DFT results

According to MS-B86bl, the (001) monoclinic germanium dioxide surface (4.4-Å-thick slab) (remark: doubtful: it includes the strain energy of another functional's geometry) has an E_surf of 1.14 J m-2. According to GGA-PBEsol, the (110) tetragonal V₂Al₃ surface (P4/m, No. 83) (8.5-Å-thick slab) has an E_surf of 2.33 J m-2. According to GGA-PBEsol, the (11-20) surface of Cd3ZnS4 (R3m) (8.1 Å film) has an E_surf of 0.40 J m-2. At the MACE-MPA-0 (machine-learned potential) level, the (100) monoclinic Sc₅SiS₅ surface (C2/m, No. 12) (16.5-Å-thick slab) shows an E_surf of 1.32 J m-2. At the r2SCAN+D4 level, the (112̄0) rhombohedral CuBiS₂ surface (R3̄m, No. 166) (8.3-Å-thick slab) (remark: doubtful: it includes the strain energy of another functional's geometry) shows an E_surf of 0.32 J m-2. According to optB86b-vdW, the (100) monoclinic MoRu₆ surface (C2/m, No. 12) (8.4-Å-thick slab) (remark: doubtful: it includes the strain energy of another functional's geometry) has an E_surf of 3.39 J m-2. At the GGA-PBEsol level, the (100) tetragonal Li₂RaGeSe₄ surface (I4̄2m, No. 121) (10.5-Å-thick slab) shows an E_surf of 0.41 J m-2. At the BLYP level, the (001) orthorhombic WCr surface (Imma, No. 74) (12.8-Å-thick slab) (remark: doubtful: it includes the strain energy of another functional's geometry) shows an E_surf of 2.48 J m-2. At the HSE12s level, the (101̄0) rhombohedral Sc₄RhInGa₂ surface (R3̄m, No. 166) (4.1-Å-thick slab) (remark: doubtful: it includes the strain energy of another functional's geometry) shows an E_surf of 1.37 J m-2. At the HSEsol level, the (010) surface of K2AuAgO4 (Amm2) (6.4 Å film) (remark: doubtful: it includes the strain energy of another functional's geometry) shows an E_surf of 0.22 J m-2. At the optB86b-vdW level, the (010) orthorhombic ordered MgS₀.₅Se₀.₅ surface (Pmmn, No. 59) (16.0-Å-thick slab) (remark: doubtful: it includes the strain energy of another functional's geometry) shows an E_surf of 0.57 J m-2. At the HSEsol level, the (100) tetragonal Np₂Ni₂In surface (P4/mbm, No. 127) (3.5-Å-thick slab) (remark: not the ground state; doubtful: it includes the strain energy of another functional's geometry) shows an E_surf of 1.21 J m-2. According to GGA-PBEsol, the (101) tetragonal TiNi₄Al₅ surface (P4/mmm, No. 123) (11.2-Å-thick slab) has an E_surf of 2.43 J m-2. According to rVV10, the (101̄0) trigonal Pb₄Cd₂Se₅Te surface (P3̄m1, No. 164) (11.0-Å-thick slab) (remark: doubtful: it includes the strain energy of another functional's geometry) has an E_surf of 0.59 J m-2. At the HSE12s level, the (010) surface of Pd2Au3Sn2 (C2/m) (7.0 Å film) (remark: doubtful: it includes the strain energy of another functional's geometry) shows an E_surf of 0.95 J m-2. At the HSE level, the (100) orthorhombic Ag₂GeS₂Se surface (Cmc2₁, No. 36) (17.7-Å-thick slab) shows an E_surf of 0.13 J m-2. According to MEAM (force field), the (100) tetragonal VPd₇ surface (I4/mmm, No. 139) (7.7-Å-thick slab) has an E_surf of 1.95 J m-2. According to HSE, the (010) orthorhombic MgZn₆Ga₂ surface (Immm, No. 71) (7.4-Å-thick slab) (remark: doubtful: it includes the strain energy of another functional's geometry) has an E_surf of 0.71 J m-2. According to HSE, the (001) orthorhombic Ta₆Mo₅Co surface (Immm, No. 71) (6.7-Å-thick slab) (remark: doubtful: it includes the strain energy of another functional's geometry) has an E_surf of 2.97 J m-2. According to r²SCAN, the (112̄0) rhombohedral ordered Rb₂S₀.₅Se₀.₅ surface (R3̄m, No. 166) (11.0-Å-thick slab) has an E_surf of 0.25 J m-2. At the HSE level, the (010) monoclinic Y₆BSe₃S₂ surface (C2/m, No. 12) (17.6-Å-thick slab) (remark: doubtful: it includes the strain energy of another functional's geometry) shows an E_surf of 0.91 J m-2. At the HSE level, the (100) monoclinic Ta₂Mo surface (C2/m, No. 12) (8.0-Å-thick slab) (remark: doubtful: it includes the strain energy of another functional's geometry) shows an E_surf of 3.27 J m-2. At the r²SCAN level, the (100) orthorhombic CaHOF surface (Pmn2₁, No. 31) (5.3-Å-thick slab) shows an E_surf of 0.93 J m-2. According to r2SCAN+SOC, the (010) surface of Pb2HgS2I2 (C2/m) (4.4 Å film) (remark: doubtful: it includes the strain energy of another functional's geometry) has an E_surf of 0.15 J m-2.